With dielectric-dependent range-separated hybrid r2SCAN, we obtain for Se_N defect in a freestanding h-BN monolayer a most stable charge state for E_F at midgap of 1 e, a stable charge state, max. of 1 e and a most negative stable charge state of -1 e.

With r2SCAN+rVV10, we obtain for single Ag adatom on suspended graphene with a 555-777 divacancy (3 pentagons, 3 heptagons) (remark: this method missed its lab check) an adsorption energy at the most stable site, relative to the isolated atom (positive = bound) of 1.00 eV, an energy of the transition state for crossing the sheet, with the free atom as zero of 4.89 eV, a relative energy of the deepest site (zero: Ag atom in its bulk) of 2.17 eV, a ΔE_TS for passing through the sheet (ref. bulk Ag) of 8.06 eV, an energy relative to an adatom on the pristine sheet at its deepest site of -0.72 eV and a transition-state energy for passing through the sheet, relative to an adatom on the pristine sheet of 5.17 eV.

Calculations on monoclinic HfO2 (space group P21/c) with 12.5% Ce on the cation sublattice, the dopants stacked plane by plane in adjacent cation planes perpendicular to the c axis of the polar phase (Hf28Ce4O64 periodic cell, no epitaxial constraint, relaxed lattice) with PBEsol yield a shortest cell edge in the pseudocubic setting of 5.151 angstrom, a pseudocubic lattice parameter b_pc, with a_pc ≤ b_pc ≤ c_pc of 5.225 angstrom and a largest of the three pseudocubic cell lengths of 5.321 angstrom.

Calculations on orthorhombic intermetallic Ca2MgPd2 [Immm] ((101) single crystal, in-plane transport perpendicular to [11-1], fully diffuse surface scattering (p = 0)) with r2SCAN + a Boltzmann size-effect model (remark: not checked against measurements; its bulk resistivity comes from a calculation that missed its lab check) yield a line resistivity at 295 K (5 nm CD, aspect ratio 1) of 37.6 μΩ cm, a line resistivity at 295 K (10 nm CD, aspect ratio 1) of 22.5 μΩ cm and a line resistivity at 295 K (20 nm CD, aspect ratio 1) of 14.9 μΩ cm.

With r2SCAN with semicore states, we obtain for a Zn atom (bonded to 4 O at 1.93 to 2.16 Å) in amorphous InGaZnO_x (In/Ga/Zn molar ratio 2/1/1) (non-defective cell, melt-quench realization 7) (remark: such values missed their lab check; a learned potential made the glass) a ⁶⁷Zn quadrupolar coupling constant C_Q of 25.7 MHz.

Calculations on tBuNH2 adsorbed on Si(100)-(2×1), with one H on each dimer atom (molecular adsorption, coverage 0.85 nm⁻²) with r2SCAN+rVV10 yield a Q_Bader(adsorbate), net of 0.01 e and an adsorption-induced vacuum level shift of -0.38 eV.

Calculations on the gas-phase EI fragmentation InHBr2 + e⁻ → [InBr2]⁺ + H + 2e⁻ with ωB97M-V//ωB97X-D3(BJ) (remark: not checked against measurements) yield a thermodynamic threshold (T = 0 K) of 10.61 eV.

Calculations on Rh on C's site in C [Fd-3m] (with the pure elements as reservoirs) with r2SCAN with HSE06 band edges (remark: not converged with the cell's size; not checked against measurements) yield a formation energy (E_F = E_g/2) of 9.67 eV and a stable charge state q at midgap E_F of 1 e.

Calculations on gaseous Si(CH3)2(N(CH3)2)(NHSi(OSiH3)3) with ωB97X-D3(BJ) yield a dipole moment of 2.39 D.

Calculations on an isolated system of one neutral aluminum atom and one neutral argon atom (lowest potential curve found, separated-atom asymptote set to zero) with scalar-relativistic Hartree-Fock (remark: not checked against measurements) yield a pair potential V(r) at r = 0.125 Å of 11721.1 eV, a pair potential V(r) at r = 0.15 Å of 8570.4 eV, a pair potential V(r) at r = 0.2 Å of 4965.5 eV, a pair potential V(r) at r = 0.25 Å of 3124.1 eV, a pair potential V(r) at r = 0.3 Å of 2116.0 eV and a pair potential V(r) at r = 0.35 Å of 1526.9 eV.

Calculations on an O atom (neighbours Ga at 1.90 Å (which has 5 O), Ga at 2.01 Å (5 O), Ga at 2.07 Å (5 O), In at 2.26 Å (6 O)) in a-InGaO (In:Ga = 1:1) (quenched sample no. 1, free of defects, convolved with a 1 eV broadening function, energies calibrated on the observed peak of ZnO) with LAK with a full core hole on r2SCAN geometries (remark: not checked against measurements; a learned potential made the glass) yield an O K-edge XAS peak cross-section (1st of 5 peaks) of 1.13 Mb, an O K-edge XANES peak height (absolute cross section, 2nd of 5 peaks) of 0.71 Mb, an O K-edge absorption cross section at the 3rd of 5 peaks of 0.77 Mb, an absolute height of the 4th of 5 oxygen K-edge XAS peaks of 0.78 Mb and an absolute height of the 5th of 5 oxygen K-edge XAS peaks of 0.39 Mb.

Calculations on an O atom (bonded to C, and to Cu of the surface) of intact adsorbed tBuCOOH on pristine Cu(111) (θ = 1.14 nm⁻²) with RPBE ΔSCF on r2SCAN+rVV10 geometries (remark: not checked against measurements) yield a core-level O 1s binding-energy shift (relative to O bonded to C in gaseous tBuCOOH, after adding the adsorbate-free surface's work function) of -1.12 eV.

Calculations on H⁻ formation from CH2=NH by gas-phase DEA with H2CN as the neutral co-product (parent molecule: methanimine) with r2SCAN-D4//ωB97X-D3(BJ) (remark: not checked against measurements) yield a thermodynamic threshold (T = 0 K) of 2.82 eV.

With harmonic transition-state theory on RPBE//rev-vdW-DF2, we obtain for *H2O → *OH + *H on Rh(111) predosed with oxygen to 11.9 atoms nm⁻² (periodic surface cell of 1.01 square nanometres) a log10(k_1/s⁻¹), forward step, T = 200 °C of -2.9, a log10(k_1/s⁻¹), forward step, T = 300 °C of -0.2, a log10(k_1/s⁻¹), forward step, T = 400 °C of 1.7, a lg(k_rev/s⁻¹) at 300 °C, site-normalised, unit coverages of 12.2 and a log10(s_r) at 300 °C, with s_r the reactive sticking coefficient without blocking by the layer of -14.7.

With DD-RSH-CAM, we obtain for a zirconium-for-aluminum substitution in YAG (Y3Al5O12) [Ia-3d] (16a site, CN = 6 (O), d_avg = 1.92 Å) (remark: less sure for a partly filled d or f shell; a lower state may be missing; a charge may not be stable; the host's gap may be too wide; this method missed its lab check) a (+1/0) donor level above the valence band of 7.13 eV and a (+1/0) donor level below the conduction band of 0.96 eV.

With r²SCAN, we obtain for GaAs (F-43m) with Ge on 1.56% of the As sites (3.4×10²⁰ cm⁻³) (periodic array of neutral dopants, at the undoped r2SCAN lattice, site symmetry -43m) (remark: not checked against measurements) an average Ge nearest-neighbor distance of 2.408 angstrom, a shift of Ge away from its nominal lattice site of 0.00 angstrom and an average distance from the original host atom to its nearest neighbors before substitution of 2.454 angstrom.